DFT results

Task: estimate the r²SCAN on HSE06 geometries result for As on Ga's site next to Sn on Ga's site in zinc-blende GaAs (F-43m) (charge 0, spin 1/2, about Cs symmetry, nucleus: As with 2 Ga at 2.45 Å and 1 Sn at 2.57 Å, 3.24 Å from the atom with the most spin) (remark: the isotropic part lacks core polarization; in a test radical the isotropic part was over 25% off the all-electron value).
Answer: ⁷⁵As isotropic hyperfine coupling constant a_iso 121 MHz and b(⁷⁵As) (anisotropic hf term, A∥ = a + 2b) 2.76 MHz

Task: estimate the HISS result for interstitial H near the interface of SiO2 on GaN(1-100) (3.5 Å into the amorphous SiO2 from interface 2, bonded to 1 O at charge +1, bonded to 1 Si at charge -1) (remark: one site in one model; shallow levels aren't counted; its depth differs with its charge).
Answer: q(EF = E_VBM), GaN 1 e and most stable defect charge when the Fermi energy is at the bottom of the GaN conduction band -1 e

Task: estimate the DFT-r2SCAN result for F migration by the interstitial mechanism in Os (P63/mmc) (at the highest saddle for diffusion along [001], F next to 6 Os).
Answer: energy ħω of the lower of the two F modes transverse to the diffusion path (frozen lattice) 43 meV and vibrational quantum of F for the higher of two modes orthogonal to the reaction coordinate (rigid host) 43 meV

Task: estimate the DD-PBE0 on HSE06 geometries result for Sn on Si's site next to interstitial Cu in diamond cubic Si (Fd-3m) (charge 0, spin 1/2, about C2v symmetry) (remark: probably depends on the cell's size).
Answer: N↑ − N↓ summed over all Cu atoms 0.10 electrons, N↑ − N↓ summed over all Si atoms 0.89 electrons and N↑ − N↓ summed over all Sn atoms 0.01 electrons